1. niobium molybdenum oxide (Nb2Mo2O11) [R-3m, No. 166]: rVV10 electron effective mass 0.69 m_e
2. CuGa2AsTe2 (100) [I-4m2, No. 119], d_slab = 8.3 Å: PBEsol surface energy 0.51 J/m2